Simulation summary

collision-limit rate theory on ωB97M-V//ωB97X-D3(BJ) predicts that the gas-phase protolysis Ti(NH2)F3 + NH3 → Ti(NH2)2F2 + HF (remark: this method missed its lab check on rates; no saddle was found, and the real rate may be far lower) has a log₁₀ of the upper-bound fraction of reactive collisions at 100 °C (infinite-pressure limit) of -14.1, a log₁₀ of the upper-bound fraction of reactive collisions at 200 °C (infinite-pressure limit) of -11.2, a log₁₀ of the upper-bound fraction of reactive collisions at 300 °C (infinite-pressure limit) of -9.2 and a log₁₀ of the upper-bound fraction of reactive collisions at 400 °C (infinite-pressure limit) of -7.8.

r2SCAN on r2SCAN+rVV10 geometries gives a surface Ru atom (bonded to 9 Ru, and to 2 C and Mo of the adsorbate; 0.1 Å above the adsorbate-free surface's top heavy atom) beside intact adsorbed Mo(C6H6)2 on bare Ru(0001) (coverage 0.99 per nm²) (remark: partly dissociated, with a bond stretched by over 18%; at best metastable, as a reacted form is lower) a Ru Bader charge (ground state) of 0.08 e and a q_Bader(Ru) with the core hole (hole charge included) of -0.21 e.

r2SCAN ΔSCF on r2SCAN+rVV10 geometries gives a C atom (in C9H17N2O3Ti; bonded to H, 2 C and Ti) of the adsorbed product of the step O-Ti(C5H5)(NMe2)2* + O3 → O-Ti(NMe2)2(C5H5O3)* (earlier: TiCp(NMe2)3 binds at O-H and loses NMe2 as HNMe2) on silanol-terminated SiO₂ (α-cristobalite, (101) face) with 4.9 single ≡Si–OH sites per nm² (adsorbed at a surface density of 0.61 × 10¹⁴ per cm²) (remark: its lab check passed, but had no case like this; the product may have lower forms) a C 1s BE (vs. E_vac of the adsorbate-free surface, one-point calibration to experiment) of 289.44 eV.

transition-state theory with Eckart tunneling on PBE0-D3(BJ)//ωB97X-D3(BJ) predicts that the gas-phase formation of In(SiCl₃)F₂ and SiCl₃F from InF₃ and Si₂Cl₆ by silylation (remark: not checked against measurements) has a log10 rate constant (cm3 molecule-1 s-1, 100 °C, high-P limit) of -17.1, a log10 rate constant (cm3 molecule-1 s-1, 200 °C, high-P limit) of -16.6, a log10 rate constant (cm3 molecule-1 s-1, 300 °C, high-P limit) of -16.2 and a log10 rate constant (cm3 molecule-1 s-1, 400 °C, high-P limit) of -16.0.

RPBE at r2SCAN's lattice gives a B–F defect pair (B_Be–F_O) in wurtzite BeO (space group P6₃mc, hexagonal) (charge state -2, C1 symmetry) a defect bond length d_B-O from a single-k-point calculation in the 104-site supercell of 1.472 angstrom and a shortest F–Be bond length at the defect (104-site supercell, single k-point) of 1.503 angstrom.

harmonic transition-state theory on r2SCAN+rVV10//rev-vdW-DF2 gives CH₂C(CH₂)NCH_ad → CH₂C(CH₂)N_ad + CH_ad on NiSi(010) (Ni/Si-term., b < a < c) (remark: the same calculation in rev-vdW-DF2 missed its lab check on barriers; the saddle has no imaginary mode on a rigid slab) a log10 of the forward rate coefficient in s⁻¹ at 200 °C of 1.8, a log10 of the forward rate coefficient in s⁻¹ at 300 °C of 3.8, a log10 of the forward rate coefficient in s⁻¹ at 400 °C of 5.2 and a common logarithm of the rate constant of the back reaction in s⁻¹ per site, at 300 °C and unit coverages of -2.8.

r2SCAN+rVV10 predicts that the reaction Cl* + H* → HCl(g) (recombinative desorption) at two top atoms that face each other across a trough (Ga-Cl and P-H) on (110)-oriented GaP surface, otherwise free of adsorbates (lateral cell size 1.25 nm²) (remark: its k-points omit Γ, so the gap may be too wide; the saddle may be that of another motion) has a computed E_LUMO − E_HOMO of the thin slab in the TS configuration (surface states counted) of 1.90 eV.

r2SCAN+rVV10 predicts that polar Pca2₁ HfO₂ with cation-site fractions of 6.25% Si and 6.25% Sn (fully relaxed, one Hf₂₈Si₂Sn₂O₆₄ SQS, lowest unconstrained polarization switching pathway found for 32 f.u.) (remark: the polar phase is strongly distorted; the saddle is unconfirmed) has a volume per cation at the transition state of 34.38 Å3 and a computed bandgap energy (at the transition state) of 4.9 eV.

PBEsol on HSE06 geometries gives substitutional W in cubic diamond (C) (charge -1, spin 1/2, about D2d symmetry, nucleus: W with 12 C at 1.86 to 2.60 Å, part of the defect and with the most spin) a site spin magnetisation (Voronoi-cell integration) of 0.606 electrons.

B3LYP-D4/C-PCM with no outer waters gives [TeO₂(C₂H₄NO₂)(OH)₃]2- in aqueous media (octahedral, singlet, ligand bound by 1 amine N; ligand, in any protonation state: glycinate) a Te–N coordination bond length for the ligand's amine group of 2.360 angstrom, a shortest Te–O_oxo bond distance of 1.864 angstrom, a longest Te–oxo distance of 1.874 angstrom, a d_min(Te–OH) of 2.000 angstrom and a longest Te–OH bond length of 2.030 angstrom.

HSE06 gives a Zn–Zr defect pair (Zn_In–Zr_In) in bixbyite In₂O₃ (most stable geometry for each charge state) (remark: the supercell may bias an open shell's anisotropy; not checked against measurements) a minimum dE_f/dε over defect orientations for biaxial tensile strain in the (001) plane, q = +1, EF at the VBM of 8 meV/%, an upper bound over defect orientations of the formation energy change per unit tensile biaxial strain in the (001) plane, charge +1, Fermi level at VBM of 66 meV/%, a minimum ∂E_form/∂ε over orientations, uniaxial tension along [110] with lateral relaxation, charge state +1, Fermi level at Ev of 1 meV/% and a max ∂E_form/∂ε for [110] uniaxial stress, tension positive, maximum taken over orientations, charge state q = +1, εF = VBM of 31 meV/%.

HSE06 predicts that an oxygen divacancy (Va_O–Va_O) in zircon (ZrSiO₄) (charge -1, spin 1/2, about C2 symmetry, nucleus: O with 1 Si at 1.62 Å and 2 Zr at 2.12 to 2.32 Å, 2.32 Å from the atom with the most spin, mean of 2 alike) (remark: this charge is never the stable one) has a smallest-magnitude principal value of the ¹⁷O hyperfine tensor of -0.08 MHz, a principal component of A(¹⁷O) with the second-largest magnitude of -0.39 MHz, a ¹⁷O principal hyperfine coupling constant (largest in magnitude) of -4.40 MHz and a core-polarisation term of the isotropic ¹⁷O HFCC of 0.52 MHz.

rev-vdW-DF2//r2SCAN+rVV10 predicts that SiMe3Cl adsorbed on hydroxylated monoclinic ZrO2(001), with 7.5 bridging OH per nm² (coverage 0.93 per nm², reacted: split into SiC3H9 (on O) and Cl (on Zr), 1 Si-Cl bond opened) (remark: not checked against measurements; other products may be lower) has an adsorption energy with surface reaction, referenced to the gas-phase molecule (exothermic negative) of -1.02 eV.

LDA predicts that a ZnBr₂/SnSe₂ bilayer with CdI₂-type ZnBr₂ over SnSe₂, antiparallel, in AbC BaC stacking (sites labeled bottom to top, uppercase for anions and lowercase for cations, strained to the same lattice parameter) (remark: not checked against measurements) has a total energy relative to the AbC AcB stacking of 3.82 meV per unit cell, a spacing of the atomic planes bounding the van der Waals gap of 3.060 angstrom, a potential step (top vacuum minus bottom vacuum) of 128.3 mV, an interlayer shear mode frequency in the rigid-layer approximation of 14.7 cm⁻¹ and an ω_LBM (rigid layers) of 27.5 cm⁻¹.

r2SCAN+rVV10 gives Zn6/Rh(111) (most stable structure located, not reacted with the substrate) (remark: this method missed its lab check; a larger cell may hold a lower, longer shape; the program warned about an electronic state; the slab's magnetism may be an artefact) an island binding energy per atom with respect to well-separated adatoms (> 0 if bound) of 0.20 eV, a reaction energy for cluster(N) → cluster(N−1) + isolated adatom, all adsorbed of 0.41 eV, a formation energy per atom relative to the bulk metal of -0.62 eV, an Eb/n relative to isolated gas-phase atoms (positive = bound) of 2.30 eV, a fragmentation energy, N → 4 + 2 atoms, both fragments adsorbed of 0.65 eV and a fragmentation energy, N → 3 + 3 atoms, both fragments adsorbed of 0.55 eV.

RPBE ΔSCF on r2SCAN+rVV10 geometries gives a Si atom (in SiH3; bonded to 3 H, and to Al of the surface) of the adsorbed product of the step SiH3(NiPr2) → SiH3* + NiPr2* on clean Al(111) surface (adsorbed at a surface density of 0.91 × 10¹⁴ per cm²) (remark: not checked against measurements; the product may have lower forms) a Si 2p3/2 CLS (reference: Si bonded to 3 H and N in SiH₃(NiPr₂) gas, WF of the adsorbate-free surface added) of -2.94 eV.

HSE06 ΔSCF on r2SCAN+rVV10 geometries gives an F atom (in C5H2F6O2; bonded to C; F-C 1.33 Å; one of 3 alike) of reacted hexafluoroacetylacetone (enol) (inserted into a surface Si-Si bond) on fluorine-passivated Si(100)-2×1 surface with a single F on every dimer atom (adsorbed at a surface density of 0.85 × 10¹⁴ per cm²) (remark: its lab check passed, but had no case like this; other products may be lower) a F 1s BE (vs. E_vac of the adsorbate-free surface, one-point calibration to experiment) of 693.76 eV.

LAK on r2SCAN geometries gives a Zn atom (neighbours O at 1.83, 1.89 and 1.94 Å; nearest metal Zn at 2.65 Å; 2.32 Å from the defect) at an O vacancy (charge +2; the missing O was bonded to 2 In and 2 Zn; nearest metals Zn at 2.3 Å, Zn at 2.4 Å, In at 2.4 Å, In at 2.7 Å and Zn at 2.9 Å) in amorphous In-Zn oxide (In:Zn = 1:5) (remark: such values missed their lab check; a learned potential made the glass) a nuclear quadrupole coupling constant C_Q of ⁶⁷Zn of 54.8 MHz and a quadrupolar asymmetry parameter ηQ of 0.46.

r2SCAN with HSE06 band edges gives Hf on Pb's site in PbZrO3 (space group Pbam) (on the 4g site with 4 O neighbours at a mean 2.50 Å) (remark: spin-orbit coupling matters here, and is left out; less sure for a partly filled d or f shell; the host's gap is unsure) a (2+/0) defect level above the top of the valence band of 3.24 eV and a (2+/0) defect level below the bottom of the conduction band of 0.62 eV.

PBE0-D3(BJ)//ωB97X-D3(BJ) gives gaseous PCl2(NiPr2) (name: dichloro(diisopropylamino)phosphine) (remark: not checked against measurements; the ion is at best metastable) an adiabatic ionization potential of 8.17 eV.

DD-PBE0 on HSE06 geometries predicts that a Mn–N defect pair (Mn_Ga–Nᵢ) in alpha-GaN (charge +1, spin 2, about Cs symmetry, nucleus: Ga with 4 N at 1.90 to 2.01 Å, 3.44 Å from the atom with the most spin, mean of 2 alike) (remark: a state with opposed spins is lower; not HSE06's ground state) has a ⁶⁹Ga nuclear quadrupole coupling eQV_zz/h of 51.3 MHz and a site spin magnetisation (Voronoi-cell integration) of 0.030 electrons.

r2SCAN+rVV10 gives a polar o-phase (Pca21) Hf₀.₅Zr₀.₅O₂ (111) layer between two grounded Pt (111) contacts (6 cation planes thick, ordered alloy, fcc Pt strained to fit the film, abrupt single-domain model, polarization counted from cubic fluorite, with 1/2 N added for each outermost cation at its top interface, polarized toward the top interface) (remark: not checked against measurements; an electrode reconstructed; an electrode reconstructed in the reference capacitor; includes any change in the interface's reconstruction) a ΔE vs. the stoichiometric interface (ref. N₂, 0 K, uncorrected) of 0.89 eV per N added.

HSE06 ΔSCF on r2SCAN+rVV10 geometries gives a Ti atom (bonded to 4 O, and to 2 O of the surface) of intact adsorbed Ti(OiPr)4 on hydroxylated monoclinic HfO2(-111), with 2.3 terminal OH and 2.3 bridging OH per nm² (coverage 0.57 per nm²) (remark: not checked against measurements; less sure for a transition metal in a compound) a core-level Ti 2p3/2 binding-energy shift (relative to Ti bonded to 4 O in gaseous Ti(OiPr)4) of 0.33 eV.

r2SCAN-D4/SMD//B3LYP-D4 predicts that aqueous Si-O scission with H₃PO₄ as the etching species (SiF₃-OSiH₃ cluster for SiO₂) (2 additional explicit H₂O, etchant at 1 mol L⁻¹, associative reaction path) (remark: this method missed its lab check) has a Gibbs free energy of the fourth intermediate (adduct) relative to the separated reactants at 25 °C of 32.7 kJ/mol, a G_rel of the 5th TS (Si-O bond scission, T = 25 °C, referenced to separated reactants) of 45.7 kJ/mol and a Gibbs energy ΔG of the post-reactive complex relative to the reactants at infinite separation (25 °C) of 27.1 kJ/mol.

BEEF-vdW on rev-vdW-DF2 geometries gives an ordered monolayer of the silanetriol C11H24O3Si (O-H* + R-Si(OH)3 → O-Si(OH)2R* + H2O, R = undec-10-enyl) on 4H-SiC(0001) with one OH on every top-layer Si atom (surface density 4.07 molecules per nm², 1 in each cell) (remark: not checked against measurements; on the hexagonally stacked one of this polytype's two terraces; the silanes aren't cross-linked) a ΔE_rxn per molecule (vs uncoated surface + gas, negative if favourable) of -0.61 eV.

RPBE ΔSCF on r2SCAN+rVV10 geometries predicts that an O atom (bonded to C; O-C 1.14 Å; one of 3 alike) of intact adsorbed Mo(CO)6 on clean Pt(111) surface (adsorbed at a surface density of 0.94 × 10¹⁴ per cm²) (remark: not checked against measurements; at best metastable, as a reacted form is lower; a charge-transfer final state, so the main line may lie higher) has an O 1s XPS chemical shift (work function of the adsorbate-free surface added) from O bound to C in gas-phase molybdenum hexacarbonyl of -1.73 eV.

rev-vdW-DF2//r2SCAN+rVV10 gives the reaction NH3(g) → N(surface) + 3/2 H2(g) on clean NiAl(110) surface after uptake of 13.0 N atoms/nm² (A = 0.92 nm² per surface cell) (remark: r2SCAN+rVV10 missed its lab check; a rebuilt layer, which a real surface needn't reach; its electronic state is in doubt; r2SCAN+rVV10's magnetism here may be an artefact) a mean reaction energy between zero coverage and this coverage of 0.18 eV.

r2SCAN-D4//ωB97X-D3(BJ) predicts that WO(C₂H₅)F₃ + Zn(C₂H₅)₂ → WO(C₂H₅)₂F₂ + Zn(C₂H₅)F (gas-phase ligand exchange) (remark: not checked against measurements) has a H(products) − H(reactants) at 298 K of 24.9 kJ/mol.

binary-encounter-Bethe (BEB) theory on G0W0 levels//ωB97X-D3(BJ) gives gaseous Hf(OMe)3 (name: trimethoxohafnium) (remark: not checked against measurements) a maximum total electron ionization cross section σ_max of 20.0 Å² and a peak position of the electron-impact ionization cross section of 77 eV.

ωB97X-D3(BJ) gives the product complex of the gas-phase protolysis Sc(Me-amd)3 + HI → Sc(Me-amd)2I + HMe-amd (singlet; HMe-amd: N,N'-dimethylacetamidine, Me-amd: N,N'-dimethylacetamidinate) a Sc-N bond length (bond that breaks during the reaction) of 2.26 angstrom, a Mayer bond order for the scandium–nitrogen bond that undergoes cleavage in the reaction of 0.39, a H-I bond length (bond that breaks during the reaction) of 2.54 angstrom, a Mayer bond order for the hydrogen–iodine bond that undergoes cleavage in the reaction of 0.15, a Sc–I separation for the bond created by the reaction of 2.83 angstrom and a MBO of the Sc–I bond that forms in the reaction of 0.72.

LC-ωPBE-D3(BJ)/SMD//B3LYP-D4 predicts that the aqueous reaction of H₃PO₄ with Si(OH)₃–NHSi(NH₂)₃ (a molecular model of silicon nitride) to cleave the Si–N linkage (3 additional explicit H₂O, etchant at 1 mol L⁻¹, alternative pathway (associative) rather than the lowest found) (remark: this method missed its lab check; ωB97M-V's Si-N barriers are far below those from measured etch rates) has an effective activation Gibbs energy at 25 °C (maximum rise above the lowest preceding minimum, reactants included) of 46.9 kJ/mol.

r2SCAN on HSE06 geometries predicts that Sr on the Ga site in β-Ga₂O₃ (charge +2, spin 3/2, on the Ga site with 6 O at a mean 2.00 Å, about Cs symmetry, nucleus: Ga with 4 O at 1.81 to 1.87 Å, 3.89 Å from the atom with the most spin, mean of 2 alike) (remark: a lower, rearranged state exists; a state with opposed spins is lower; the ground state is unsure; the sign means little, as η is near 1) has a ⁶⁹Ga nuclear quadrupole coupling eQV_zz/h of -29.5 MHz.